Computed values

formula  symmetry  system  functional  remark  result
Cd5SeS4  R3m  N on Se's site, in the growth that favours it most  r2SCAN+rVV10 with HSE06 band edges  further charges may be stable  ΔEf(q = +1) with the Fermi energy at the VBM 3.99 eV; ΔEf(q = 0) with the Fermi energy at the VBM 3.02 eV; ΔEf(q = -1) with the Fermi energy at the VBM 3.58 eV
YMgAlSe4  Imma  N on Se's site, site 8h at 0 0.01 0.75, in the growth that favours it most  r2SCAN+rVV10 with HSE06 band edges  further charges may be stable  ΔEf(q = 0) with the Fermi energy at the VBM 3.04 eV; ΔEf(q = -1) with the Fermi energy at the VBM 3.45 eV
tetragonal yttrium niobate  -  Y vacancy (V_Y), in the growth that favours it most  r2SCAN with HSE06 band edges  further charges may be stable  ΔEf(q = +2) with the Fermi energy at the VBM 3.67 eV; ΔEf(q = +1) with the Fermi energy at the VBM 4.90 eV; ΔEf(q = 0) with the Fermi energy at the VBM 6.25 eV; ΔEf(q = -1) with the Fermi energy at the VBM 7.45 eV; ΔEf(q = -2) with the Fermi energy at the VBM 8.73 eV; ΔEf(q = -3) with the Fermi energy at the VBM 10.03 eV
barium silver tin selenide (BaAg2SnSe4)  I222  antisite Ag on the Ba sublattice (Ag_Ba), in the growth that favours it most  r2SCAN+rVV10 with HSE06 band edges  -  ΔEf(q = 0) with the Fermi energy at the VBM 0.39 eV; ΔEf(q = -1) with the Fermi energy at the VBM 0.42 eV; ΔEf(q = -2) with the Fermi energy at the VBM 1.54 eV